Computed values

Q: What does r²SCAN + Kubo-Greenwood on PBEsol geometries give for randomly distributed substitutional Re on Rh sites in Rh (rhodium metal) (#225) (c = 2.9/100 per lattice site, no phonons, direction-averaged)?
A: The residual electrical resistivity is 5.3 uOhm cm and the residual resistivity per unit defect concentration is 1.8 μΩ cm per % of sites.

Q: What does r²SCAN + Kubo-Greenwood on PBEsol geometries give for C atoms dispersed at random in the lattice interstices of CoSi (cobalt monosilicide) (#198) (c = 6.2/100 per lattice site, FM starting guess, static ions, averaged over current directions, 1/ρ = 1/ρ_↑ + 1/ρ_↓) (remark: not checked against measurements; spin mixing could raise it; unreliable and perhaps mostly an artifact, as the method gives even the perfect crystal a sizable resistivity; the host has few or slow carriers, so it may be off severalfold; the interstitials may not be on their most stable site; another site could change it twofold or more; a cell changed shape, which a film might not allow; not fully relaxed; this functional tends to overestimate metals' moments)?
A: The residual electrical resistivity is 405 uOhm cm and the residual resistivity per unit defect concentration is 65 μΩ cm per % of sites.

Task: estimate the r²SCAN + Kubo-Greenwood on PBEsol geometries result for amorphous-phase Ti45Al30O25 (rapidly cooled from the melt, vibrations excluded) (remark: this method missed its lab check on glasses; a learned potential made the glass).
Answer: residual electrical resistivity 247 uOhm cm

Task: estimate the r²SCAN + Kubo-Greenwood on PBEsol geometries result for amorphous-phase Ta36Si54C10 (rapidly cooled from the melt, vibrations excluded) (remark: this method missed its lab check on glasses; glasses richer in Si come out far too low; some light atoms bonded to each other; a learned potential made the glass).
Answer: residual electrical resistivity 179 uOhm cm

Q: What does LDA + Kubo-Greenwood on PBEsol geometries give for amorphous Ru45W30C25 (melt-quenched, atoms at rest) (remark: the same calculation in r2SCAN missed its lab check on glasses; some light atoms bonded to each other; a learned potential made the glass)?
A: The residual electrical resistivity is 139 uOhm cm.

Task: estimate the LDA + Kubo-Greenwood on PBEsol geometries result for randomly distributed substitutional Si on Al sites in Al3Sc (scandium trialuminide) (#221) (8% of Al sites, equivalent to 5.8 per 100 total lattice sites, no thermal vibrations, isotropic average).
Answer: residual electrical resistivity 12.0 uOhm cm and residual resistivity per unit defect concentration 2.1 μΩ cm per % of sites

Task: estimate the PBEsol + Kubo-Greenwood result for antisite disorder in Al3Ti (I4/mmm) (D022 structure, long-range order parameter 0.75, where 1 is ordered and 0 random, begun with parallel moments, atoms at rest, averaged over directions, two spin channels in parallel) (remark: not checked against measurements; spin mixing could raise it; relaxed without spin).
Answer: residual electrical resistivity 160 uOhm cm

Task: estimate the LDA + Kubo-Greenwood on PBEsol geometries result for randomly distributed substitutional Ge on Al sites in CuAl2 (copper dialuminide) (#140) (4% of Al sites, equivalent to 2.9 per 100 total lattice sites, no thermal vibrations, isotropic average).
Answer: residual electrical resistivity 4.5 uOhm cm and residual resistivity per unit defect concentration 1.6 μΩ cm per % of sites

Q: What does r²SCAN + Kubo-Greenwood on PBEsol geometries give for N atoms dispersed at random in the lattice interstices of Al3Ru2 (#139) (c = 6.0/100 per lattice site, no phonons, direction-averaged) (remark: not checked against measurements; over 15% unsure, as the sampled cells differ; the cells have too few levels near the Fermi level for a sure extrapolation; the true value may be far higher, owing to localization)?
A: The residual electrical resistivity is 326 uOhm cm and the residual resistivity per unit defect concentration is 54 μΩ cm per % of sites.

Q: What does r²SCAN + Kubo-Greenwood on PBEsol geometries give for amorphous-phase Ir35Ti65 (rapidly cooled from the melt, vibrations excluded) (remark: this method missed its lab check on glasses; a learned potential made the glass)?
A: The residual electrical resistivity is 183 uOhm cm.

Q: What does LDA + Kubo-Greenwood on PBEsol geometries give for O atoms dispersed at random in the lattice interstices of AlMo3 (#223) (c = 12.0/100 per lattice site, no phonons, direction-averaged) (remark: not checked against measurements)?
A: The residual electrical resistivity is 135 uOhm cm and the residual resistivity per unit defect concentration is 11 μΩ cm per % of sites.

Task: estimate the LDA + Kubo-Greenwood on PBEsol geometries result for randomly distributed substitutional F on Mo sites in Mo3Si (trimolybdenum silicide) (#223) (8% of Mo sites, equivalent to 6.2 per 100 total lattice sites, no thermal vibrations, isotropic average) (remark: many defects may have changed form on relaxing).
Answer: residual electrical resistivity 104 uOhm cm and residual resistivity per unit defect concentration 17 μΩ cm per % of sites

Task: estimate the LDA + Kubo-Greenwood on PBEsol geometries result for C atoms dispersed at random in the lattice interstices of CoAl (cobalt aluminide) (#221) (c = 6.1/100 per lattice site, FM starting guess, static ions, averaged over current directions, 1/ρ = 1/ρ_↑ + 1/ρ_↓) (remark: not checked against measurements; spin mixing could raise it; functionals differ widely on it; not fully relaxed).
Answer: residual electrical resistivity 129 uOhm cm and residual resistivity per unit defect concentration 21 μΩ cm per % of sites

Q: What does LDA + Kubo-Greenwood on PBEsol geometries give for randomly distributed substitutional Ta on Ir sites in Ir (iridium) (#225) (c = 2.9/100 per lattice site, no phonons, direction-averaged) (remark: spin-orbit coupling, which is left out, would probably raise it)?
A: The residual electrical resistivity is 7.7 uOhm cm and the residual resistivity per unit defect concentration is 2.7 μΩ cm per % of sites.

Task: estimate the LDA + Kubo-Greenwood on PBEsol geometries result for randomly placed Cu atoms on Ni sites in NiAl (Pm-3m) (11.8 per 100 lattice sites, or 24% of the Ni sites, atoms at rest, averaged over directions).
Answer: residual electrical resistivity 6.1 uOhm cm and residual resistivity per unit defect concentration 0.52 μΩ cm per % of sites

Q: What does LDA + Kubo-Greenwood on PBEsol geometries give for N atoms dispersed at random in the lattice interstices of Al3Zr (zirconium trialuminide) (#139) (D023 phase, concentration of 5.8 per 100 lattice sites, no thermal vibrations, isotropic average) (remark: not checked against measurements; the interstitials may not be on their most stable site)?
A: The residual electrical resistivity is 90.0 uOhm cm and the residual resistivity per unit defect concentration is 16 μΩ cm per % of sites.